rev-vdW-DF2 predicts that an ordered monolayer of the phosphonic acid C11H26NO3P (R-PO(OH)2 → RPO3H* + ½ H2, R = 11-aminoundecyl) on clean TiN(100) surface (4.48 molecules per nm², 2 per cell) has a number of gauche defects in the chains of 0 per cell, a mean number of adsorbate–substrate bonds of 2 per molecule and a mean bond length between adsorbate O and surface Ti of 2.07 Å.

HSE06 on r²SCAN+rVV10 geometries predicts that Pca2₁ HfO2 with 12.5% Ti on the cation sites ((001) film at -2% biaxial strain, one quasi-random Hf28Ti4O64 cell, lowest unconstrained path found for polarization reversal in 32 formula units) (remark: not checked against measurements; the path passes a structure below both polar states) has a polarisation switching barrier of 24.7 meV per formula unit.

PBEsol gives a 4-atom W cluster on the bare m-ZrO2(-111) surface (unreacted with the surface) (remark: the same calculation in r2SCAN+rVV10 missed its lab check) an energy of the non-flat (heaped or upright) geometry referenced to the flat-lying geometry of 0.03 eV.

r²SCAN+rVV10 predicts that the band of the symmetric Hf-O stretch of O bonded to C and Hf (mixed with the motion of the slab's own bonds; one mode per cell) at the reacting site after the step O-H* + Hf(OMe)4 → O-Hf(OMe)3* + MeOH on α-Al2O3(0001) (hydroxylated, bridging OH: 15.3 nm⁻²) (1.4 nm² cell) (remark: the product may have lower forms) has an avg. bond length (stretching bonds) of 2.007 Å and an axial component of the bond's Cartesian interatomic force constant of 13.9 eV/Å².

DD-r²SCAN gives a defect pair of a vacancy on the Ga sublattice and a Cd substitutional on Ga in wurtzite gallium nitride in P6_3mc (net spin 1 μB at charge +1 and 0 μB at charge 0) (remark: the same atoms are lower as another defect) a ΔQ (+1/0) of 1.91 amu^½ Å and a largest atomic displacement between the +1 and 0 charge states of 0.13 Å.

r²SCAN+rVV10 predicts that the band of the antisymmetric Zr-O stretch of OH bonded to In and Zr (mixed with the bend of OH bonded to In and Zr; one mode per cell) at the reacting site after the step O-ZrCl3* + H2O → O-ZrCl2(OH)* + HCl (earlier: ZrCl4 binds at O-H and loses Cl as HCl) on amorphous InGaZnO4 with 6.9 OH per nm² (1.2 nm² cell) (remark: not checked against measurements; one small patch, and a learned potential made the glass; other bonds also changed, which the equation doesn't show; the product may have lower forms) has an IR intensity per cell with the field normal to the surface of 6.5 km/mol.

DD-PBE0 on HSE06 geometries gives F on O's site next to La on Hf's site in HfSiO4 in I41/amd (charge -1, spin 1/2, about Cs symmetry, nucleus: O with 1 Si at 1.64 Å and 2 Hf at 2.12 to 2.17 Å, 2.88 Å from the atom with the most spin) (remark: this charge is never the stable one) an isotropic ¹⁷O hyperfine constant A_iso of -65.9 MHz, an A_dip(¹⁷O) (A∥ = A_iso + 2A_dip) of -7.73 MHz, an e²qQ/h for ¹⁷O of -2.71 MHz and a Voronoi atomic spin population ρ of 0.068 electrons.

DD-r²SCAN predicts that a defect pair of the H interstitial and a F substitutional on O in ordered Hf0.5Zr0.5O2 in Pc (on the O site with 1 Hf + 2 Zr neighbours at a mean 2.11 Å, net spin 0 μB at charge 0 and 1 μB at charge -1) (remark: one charge is never the lowest (negative U); from an extrapolated curve; such values missed their lab check) has a Franck–Condon energy EFC in final charge state -1, from the ground-state geometry of initial charge state 0 of 0.90 eV and a Huang–Rhys factor in charge state -1, starting from the geometry of charge state 0 of 26.

binary-encounter-Bethe (BEB) theory on Hartree-Fock orbitals with an ωB97M-V threshold gives gaseous Cr(C6H6)(CO)3 (name: (benzene)tricarbonylchromium) (remark: not checked against measurements; its ionization threshold is unsure) a rate coefficient for ionization by electron impact (Maxwell–Boltzmann distribution, k_BT_e = 2 eV) of 1e-15 m³/s, a rate coefficient for ionization by electron impact (Maxwell–Boltzmann distribution, k_BT_e = 3 eV) of 5.5e-15 m³/s, a rate coefficient for ionization by electron impact (Maxwell–Boltzmann distribution, k_BT_e = 5 eV) of 2.9e-14 m³/s and a rate coefficient for ionization by electron impact (Maxwell–Boltzmann distribution, k_BT_e = 10 eV) of 1.5e-13 m³/s.

r2SCAN gives a Ga dangling bond (backed by three N) near the interface of Si3N4 on the polar faces of GaN (0.6 Å into the GaN from interface 1, the Ga face, (0001), of GaN against Si3N4, total charge 0, reaction: Ga• + H2 → Ga-H + H) (remark: one path at one site in one model; an end point may not be fully relaxed; not checked against measurements) a ΔE_rxn (separated reactants → separated products) of 1.13 eV.

r2SCAN gives a Ga atom (bonded to 5 O; to 4 O without the defect; 3.22 Å from the defect) at interstitial H (charge -1; as a hydroxyl; nearest metals Ga at 2.4 Å, Ga at 2.6 Å, Zn at 2.7 Å, Ga at 2.8 Å and Ga at 2.8 Å) in a-GaZnO (Ga:Zn = 1:1) (remark: not checked against measurements; a learned potential made the glass; metals trap two of the electrons; without the cell's charged background, about 0.2 eV higher per unit of positive charge; with the core hole its sign may differ) a Ga 1s binding energy shift in the initial-state approximation, relative to the Ga mean in the pristine film of 0.14 eV and a change in the atom's initial-state Ga 1s binding energy on introducing the defect of -0.10 eV.

r2SCAN gives the F interstitial in zirconium silicate (ZrSiO4) in I4_1/amd a Bader charge of the F atom in charge state -1 of -0.77 e.

DD-r²SCAN gives Ti on Al's site next to interstitial H in wurtzite AlN in P63mc (net spin 0 μB at charge +2 and 1 μB at charge +1, in a metastable form at charge +1) (remark: one charge is never the lowest (negative U); the pair isn't bound at some charges; such values missed their lab check) a vertical emission energy for radiative electron capture at charge state +2 of 2.31 eV, a vertical excitation energy from the defect level to the CBM, initial charge state +1 of 4.15 eV, a classical (Franck-Condon) emission energy for radiative hole capture at charge +1 of 2.50 eV and a vertical excitation energy from the VBM to the defect level, initial charge state +2 of 4.33 eV.

r²SCAN molecular dynamics gives one impact of a neutral 25 eV Ar atom on H-passivated Si(111) (one H per top Si) after 5.2 per nm² of H-to-F exchange (incident along the normal, aimed at a point 0.1 Å from the highest Si atom, on a line that passes 0.10 Å from H 1.5 Å above the top and 0.10 Å from Si at the top, slab at 0 K, depths below the host's highest atom, negative above it) (remark: one trajectory, not a mean) a projectile kinetic energy at 35.3 fs of 8.49 eV, a projectile kinetic energy at 46.9 fs of 3.54 eV, a projectile kinetic energy at 114.7 fs of 0.01 eV, a projectile kinetic energy at 195.7 fs of 0.44 eV, a projectile kinetic energy at 249.7 fs of 1.70 eV and a projectile kinetic energy at 291.7 fs of 1.85 eV.

HSE06 gives interstitial H near the interface of SiO2 on Si0.5Ge0.5(001) strained to Si (1.1 Å into the amorphous SiO2 from interface 2, bonded to 1 O at charge +1, bonded to 1 Si at charge -1) (remark: one site in one model; its rebonding leaves an atom further out short of a bond; this method missed its lab check) an Et − Ev (+1/0), Si0.5Ge0.5 of 0.21 eV, a trap depth below the Si0.5Ge0.5 conduction band edge, +1/0 transition of 0.53 eV, a thermodynamic charge-state transition energy (+1/0) measured from the valence band top of amorphous SiO2 of 4.82 eV, a thermodynamic transition level (+1/0), energy below the conduction band minimum of amorphous SiO2 of 2.65 eV, an Et − Ev (0/-1), Si0.5Ge0.5 of 0.30 eV and a trap depth below the Si0.5Ge0.5 conduction band edge, 0/-1 transition of 0.43 eV.

HSE06 on r²SCAN geometries predicts that hexagonal GaN (P63mc) with Bi substituting for 6.25% of the N atoms (2.7×10²¹ cm⁻³) (periodic array of neutral dopants, at the undoped r2SCAN lattice, no spin-orbit coupling) (remark: not checked against measurements) has a VBM energy of the doped crystal relative to the pristine VBM, after alignment at the host cores of -0.212 eV, an unfolded weight at the valence band edge Ev of 64 %, a Bi character at the top of the valence band of 0.6 %, a conduction-band shift ΔEc relative to the undoped crystal, aligned at the host cores of -0.152 eV, a spectral weight PKm(k) of the conduction band edge state of 77 % and a Bi character of the CBM of 0.8 %.

transition-state theory on RPBE//r²SCAN+rVV10 gives the reaction CH3* + H* → CH4(g) (recombinative desorption) at two bonded surface atoms (In-CH3 and As-H) on otherwise clean InAs(110) (1.57 nm² cell) (remark: r2SCAN+rVV10 missed its lab check on barriers) a base-10 logarithm of the barrier-crossing rate constant in s⁻¹ at 400 °C of 2.3, a base-10 logarithm of the barrier-crossing rate constant in s⁻¹ at 550 °C of 4.2 and a base-10 logarithm of the barrier-crossing rate constant in s⁻¹ at 700 °C of 5.6.

r2SCAN predicts that the Cl interstitial in 4H-silicon carbide (4H polytype, charge +1) has a d(Cl–Si) for the 2nd–3rd nearest Si atoms of 2.43 Å and a bond-stretching force constant between chlorine and each of its 2nd to 3rd closest silicon atoms of 4.6 eV/Å².

HSE06 (partly with r²SCAN force constants) + T-matrix predicts that the Li interstitial in monoclinic hafnium oxide in P2_1/c (charge +1) (remark: not checked against measurements; the defect's scattering is probably a little low; a charged defect's resonance can depend on the cell's size; the host's anharmonic force constants fit less well than usual; rough, as an atom is too loosely held to be harmonic) has a lowest resonant phonon-scattering frequency, sharp or broad, from the scattering phase shifts of 8.1 THz.

r2SCAN gives a Ga atom (bonded to 5 O; to 4 O without the defect; 3.75 Å from the defect) at an O vacancy (charge +2; the missing O was bonded to 2 Ga and 1 Zn; nearest metals Ga at 1.9 Å, Ga at 2.0 Å, Zn at 2.0 Å, Zn at 3.2 Å and Ga at 3.3 Å) in amorphous Ga-Zn oxide (Ga:Zn = 2:1) (remark: such values missed their lab check; a learned potential made the glass; includes a lasting rearrangement of the glass; the sign means little, as η is near 1) a C_Q (e²qQ/h) of ⁷¹Ga of -13.5 MHz and an asymmetry parameter η of the electric field gradient tensor of 1.

PW6B95-D3(BJ)//ωB97X-D3(BJ) gives the homogeneous gas reaction in which BBr(CH2CH3)2 and Zn(C2H5)2 swap ligands to yield B(CH2CH3)3 and Zn(C2H5)Br (remark: not checked against measurements) a singlet TS enthalpy relative to isolated reactants (T = 298 K) of -5.2 kJ/mol.

r2SCAN gives vacancy-mediated migration of Re in niobium trialuminide (NbAl3) in I4/mmm (starting from Re on Al's site and a vacancy of Al, whose lowest pair has Re moved to Nb's site) (remark: this method missed its lab check; an upper bound) a diffusion activation energy at constant vacancy concentration of 0.78 eV.

a mean-field microkinetic model on RPBE//rev-vdW-DF2 (worse than guessing on published processes) gives thermal ALD of rhodium on Rh(100) with RhCp(CO)2 as the precursor and H2O as the co-reactant (doses: 10 Pa for 2 s then 100 Pa for 10 s, with 5 s purges) (remark: this model missed its lab check; the precursor already loosens a ligand as it lands; the model has no sink for the precursor's carbon, so any that stays limits growth; saturation is unsure, as dense layers rebuild the surface) a lower bound of the atomic layer deposition temperature window, scanned over 50–400 °C of 300 °C.

PBEsol predicts that the band of the C-H stretch of CH3 bonded to N (the lower in wavenumber of 2 such; 2 modes per cell) at the reacting site before the step NMe2* → MeN=CH2* + H* (earlier: NMe2 is adsorbed alone) on pristine Mo(110) (1.1 nm² cell) (remark: not checked against measurements) has an IR intensity per cell with the field normal to the surface of 12 km/mol.